First-principles data

| Compound | Case | Functional | Remark | Result |
|---|---|---|---|---|
| half-OH, half-H terminated Si(100)-(2×1) surface (one of each per dimer, every OH on the same side of the row) | etch step (*Si)2(*SiH)Si(OH) + HF(g) → (*Si)2(*SiH)SiF + H2O(g) (HF replacing OH), 1.18 nm^2 surface supercell | transition-state theory on ωB97M-V//r2SCAN+rVV10 | r2SCAN+rVV10 missed its lab check on barriers | log10 of the rate of passing over the activation barrier in s⁻¹ per available site, gas reactant at 1 Torr, 250 °C -0.4; log10 of the rate of passing over the activation barrier in s⁻¹ per available site, gas reactant at 1 Torr, 600 °C 0.5; base-10 logarithm of the forward rate constant in s⁻¹ at 25 °C, with the adsorbed state as the initial state -2.5; base-10 logarithm of the forward rate constant in s⁻¹ at 250 °C, with the adsorbed state as the initial state 3.7; base-10 logarithm of the forward rate constant in s⁻¹ at 600 °C, with the adsorbed state as the initial state 7.0 |
| a-SiO2 surface with OH coverage of 4.1 nm⁻² | etch step (*O)3SiCl + HF(g) → (*O)2SiClF + *OH (HF breaking the Si-O back bond), reacting Si initially has nearest neighbors O at 1.61, 1.63 and 1.64 Å and Cl at 2.01 Å and loses its bond to the one at 1.64 Å, 1.45 nm² cell | transition-state theory on HSE06-D3(BJ)//r2SCAN+rVV10 with a CCSD(T) cluster correction | r2SCAN+rVV10 missed its lab check on barriers; one patch of a glass that a learned potential made; one site of one small amorphous model; the surface is metastable, as it has a lower form | log₁₀[r(1 Torr, 25 °C)/s⁻¹] for reaction from the gas phase (r per free site) -13.4; log₁₀[r(1 Torr, 250 °C)/s⁻¹] for reaction from the gas phase (r per free site) -6.7; log₁₀[r(1 Torr, 600 °C)/s⁻¹] for reaction from the gas phase (r per free site) -3.0; log10 of the forward rate constant (s⁻¹) at 25 °C, starting from the adsorbed reactant -13.3; log10 of the forward rate constant (s⁻¹) at 250 °C, starting from the adsorbed reactant -2.4; log10 of the forward rate constant (s⁻¹) at 600 °C, starting from the adsorbed reactant 3.4 |